We ran r2SCAN on LiSrBi2 in P4/nmm and found that its magnetic moment is 0.00 μB/atom. When NbVO5 in Pna2_1 is calculated with HSE06, the calculated Eg is 3.41 eV.